* cubic strontium tin sulfide Sr3SnS4 [#217], P_S: r²SCAN, against HSE06's band edges donor ionization energy 2.25 eV, depth of the impurity acceptor level above the top of the valence band 0.65 eV, deepest defect transition level, from the nearer of the VBM and CBM 0.65 eV
* triclinic SnIn7Ge7BO28 [#1]: r²SCAN average volume per atom 12 A^3/atom
* orthorhombic Fe-Ir compound Fe3Ir13 [#38]: r²SCAN formation energy -0.1 eV atom⁻¹
* monoclinic GaPO4 [#14]: a search for surface states (r²SCAN) theoretical total extent of surface states into the band gap 0.24 eV, theoretical extension of filled surface states into the gap from the valence band edge 0.12 eV, theoretical intrusion of empty surface bands into the bulk gap 0.12 eV